[GGA-PBEsol] OSrTeZn(11-20) slab [P63mc], 4.2 Å thick: ionization potential = 4.95 eV
[rMS-RPBEl] CuLaMgZn [F-43m], neutral Zn-on-Mg antisite defect, 32-atom simulation cell, with respect to the elemental phases (remark: doubtful: it includes the strain energy of another functional's geometry): formation energy = 0.32 eV
[r²SCAN] RbKLi2Se2 [P4mm], neutral K-on-Rb antisite, 48-atom cell: mean outward shift of the defect site's first shell of neighbours = -0.026 Å, largest shift of a host atom = 0.072 Å
[SevenNet-0 (machine-learned potential)] ordered PtS0.6Se1.2Te0.2 [P3m1], neutral Se vacancy (site 5 of 6), 45-atom simulation cell, with respect to the elemental phases (remark: doubtful: it includes the strain energy of another functional's geometry): formation energy = 0.42 eV